bare α-Al2O3(1-102) slab, ordered monolayer of the sulfonic acid C12H26O3S (R-SO3H → RSO3* + H*, R = dodecyl, H* on a surface anion) by BEEF-vdW on rev-vdW-DF2 geometries (remark: this kind of calculation missed its lab check) -> grafting density σ with the lower energy per molecule (tested at 2.74 and 4.11) 4.11 molecules/nm²
(0001) face of 4H-SiC fully covered with OH, one on each surface Si atom, ordered monolayer of the silanetriol C12H25F3O3Si (O-H* + R-Si(OH)3 → O-Si(OH)2R* + H2O, R = 12,12,12-trifluorododecyl) by r²SCAN+rVV10 on rev-vdW-DF2 geometries (remark: this kind of calculation missed its lab check; on the hexagonally stacked one of this polytype's two terraces; the silanes aren't cross-linked) -> most favourable monolayer density in terms of energy per molecule (of 3.49, 4.07 and 4.88) 4.07 molecules/nm²
bare Pt(111) substrate, ordered monolayer of the alcohol C12H26O (R-OH → RO* + ½ H2, R = dodecyl) by optB88-vdW on rev-vdW-DF2 geometries (remark: this kind of calculation missed its lab check) -> most favourable monolayer density in terms of energy per molecule (of 3.75, 4.28 and 5) 3.75 molecules/nm²
bare Rh(111) substrate, ordered monolayer of the amine C6H7N (R-NH2 → RNH2*, R = phenyl) by optB88-vdW on rev-vdW-DF2 geometries (remark: this kind of calculation missed its lab check; at one density or more, not every molecule is bonded to the surface) -> most favourable monolayer density in terms of energy per molecule (of 3.22, 4.02 and 4.6) 3.22 molecules/nm²
theta-TaN(0001) terminated by Ta, ordered monolayer of the phosphonic acid C8H19O3P (R-PO(OH)2 → RPO3H* + ½ H2, R = octyl) by rev-vdW-DF2 (remark: this kind of calculation missed its lab check; at one density or more, a head's P has sunk onto the metal, so it's no plain phosphonate; at one density or more, a packing that reacted further is lower, so the layer may not last; at one density or more, a proton has passed between the heads, so the equation gives their average form) -> most favourable monolayer density in terms of energy per molecule (of 3.36, 3.84 and 4.48) 3.84 molecules/nm²
bare Cu(100), ordered monolayer of the phosphonic acid C6H6F9O3P (R-PO(OH)2 → RPO3H* + ½ H2, R = 1H,1H,2H,2H-perfluorohexyl) by optB88-vdW on rev-vdW-DF2 geometries (remark: this kind of calculation missed its lab check) -> most favourable monolayer density in terms of energy per molecule (of 2.25, 2.63 and 3.16) 3.16 molecules/nm²
bare anatase TiO2(101) slab, ordered monolayer of the phosphonic acid C11H23O3P (R-PO(OH)2 → RPO3H* + H*, R = undec-10-enyl, H* on a surface anion) by rev-vdW-DF2 (remark: this kind of calculation missed its lab check; at one density or more, protons moved, so the layer isn't quite the equation's product) -> most favourable monolayer density in terms of energy per molecule (of 2.58, 3.45 and 5.17) 2.58 molecules/nm²
clean NiAl(110) surface, ordered monolayer of the phosphonic acid C12H24F3O3P (R-PO(OH)2 → RPO3H* + ½ H2, R = 12,12,12-trifluorododecyl) by r²SCAN+rVV10 on rev-vdW-DF2 geometries (remark: this kind of calculation missed its lab check) -> most favourable monolayer density in terms of energy per molecule (of 2.89, 3.46 and 4.33) 4.33 molecules/nm²
clean β-Ga2O3 (010) surface, ordered monolayer of the amine C10H6F17N (R-NH2 → RNH2*, R = 1H,1H,2H,2H-perfluorodecyl) by rev-vdW-DF2 (remark: this kind of calculation missed its lab check) -> grafting density σ with the lower energy per molecule (tested at 1.46 and 2.91) 1.46 molecules/nm²
bare tetragonal SrTiO3(001), TiO2-ended, ordered monolayer of the phosphonic acid C10H6F17O3P (R-PO(OH)2 → RPO3H* + H*, R = 1H,1H,2H,2H-perfluorodecyl, H* on a surface anion) by rev-vdW-DF2 (remark: this kind of calculation missed its lab check) -> most favourable monolayer density in terms of energy per molecule (of 1.65, 2.2 and 3.3) 1.65 molecules/nm²
clean AlN(10-10) surface, ordered monolayer of the carboxylic acid C8H8O2 (R-COOH → RCOO* + H*, R = benzyl, H* on a surface anion) by optB88-vdW on rev-vdW-DF2 geometries (remark: this kind of calculation missed its lab check) -> most favourable monolayer density in terms of energy per molecule (of 2.59, 3.24 and 4.32) 3.24 molecules/nm²
bare rutile SnO2(110), ordered monolayer of the phosphonic acid C4H11O3P (R-PO(OH)2 → RPO3H* + H*, R = butyl, H* on a surface anion) by BEEF-vdW on rev-vdW-DF2 geometries (remark: this kind of calculation missed its lab check; sensitive to the slab's thickness; at one density or more, not every molecule is bonded to the surface; at one density or more, protons moved, so the layer isn't quite the equation's product; at one density or more, a proton has passed between the heads, so the equation gives their average form) -> most favourable monolayer density in terms of energy per molecule (of 2.33, 3.11 and 4.66) 2.33 molecules/nm²
clean (001) surface of monoclinic ZrO2, ordered monolayer of the sulfonic acid C12H26O3S (R-SO3H → RSO3* + H*, R = dodecyl, H* on a surface anion) by BEEF-vdW on rev-vdW-DF2 geometries (remark: this kind of calculation missed its lab check; at one density or more, includes a rearrangement of the surface) -> grafting density σ with the lower energy per molecule (tested at 2.48 and 3.73) 2.48 molecules/nm²
Si(111), with one OH on each top Si atom, ordered monolayer of the silanetriol C8H20O3Si (O-H* + R-Si(OH)3 → O-Si(OH)2R* + H2O, R = octyl) by optB88-vdW on rev-vdW-DF2 geometries (remark: this kind of calculation missed its lab check; the silanes aren't cross-linked) -> grafting density σ with the lower energy per molecule (tested at 3.13 and 3.91) 3.13 molecules/nm²
bare Al(111) substrate, ordered monolayer of the alkyne C12H5F17 (R-C≡CH → RCC* + ½ H2, R = 1H,1H,2H,2H-perfluorodecyl) by BEEF-vdW on rev-vdW-DF2 geometries (remark: this kind of calculation missed its lab check) -> most favourable monolayer density in terms of energy per molecule (of 2.42, 2.9 and 3.63) 3.63 molecules/nm²
bare Ta(110) substrate, ordered monolayer of the thiol C12H23F3S (R-SH → RS* + ½ H2, R = 12,12,12-trifluorododecyl) by optB88-vdW on rev-vdW-DF2 geometries (remark: this kind of calculation missed its lab check) -> most favourable monolayer density in terms of energy per molecule (of 3.26, 3.72 and 4.35) 3.26 molecules/nm²